Q: What does HSE06 hybrid DFT give for Os at the Al position in 2H-AlN (charge -1, spin 1, about C3v symmetry, nucleus: Al with 4 N at 1.82 to 1.90 Å, 3.14 Å from the atom with the most spin, mean of 6 alike) (remark: the isotropic part lacks core polarization)?
A: The isotropic hyperfine parameter a for ²⁷Al is 8.97 MHz and the ²⁷Al anisotropic hyperfine constant b (A∥ = a + 2b) is -0.71 MHz.

Q: What does DD-PBE0 on HSE06 geometries give for Ge at the Al position next to Zr at the Al position in alpha-Al2O3 (charge +1, spin 1/2, about C3 symmetry, nucleus: Al with 6 O at 1.82 to 2.03 Å, 3.76 Å from the atom with the most spin, mean of 3 alike) (remark: this charge is never the stable one; the isotropic part lacks core polarization)?
A: The isotropic hyperfine parameter a for ²⁷Al is 7.50 MHz and the ²⁷Al anisotropic hyperfine constant b (A∥ = a + 2b) is 0.92 MHz.